Simulation summary

Crystal, Space group, System, Functional, Remark, Result
Ag₇Co, No. 69, -, HSE06, -, ΔEf 0.04 eV atom⁻¹
Co₂TaTiSi₂, No. 38, -, HSE06, -, lowest zone-centre optic mode frequency (negative when imaginary) 89.26 cm^-1
Ba2Y2O5, C2/m, -, r²SCAN+D3(BJ)-ATM, -, electron effective mass 0.71 m0
Al₂Pd₃Y, No. 191, -, PBEsol, -, compression modulus 137 GPa
SnCdK₂S₄, No. 5, -0.8% uniaxial strain along [010], r2SCAN, -, static εr 8.9
Sr₆STeSe₄, No. 12, -, r2SCAN, without LO-TO splitting, maximum zone-center phonon frequency (no LO-TO splitting) 210 cm^-1
AlSc₂F₉, No. 164, "-2.4% biaxial strain in the (0001) plane, other dimensions held", HSE06, -, theoretical bandgap 9.22 eV
InRbS₂, No. 166, -, HSE06, -, theoretical bandgap 2.82 eV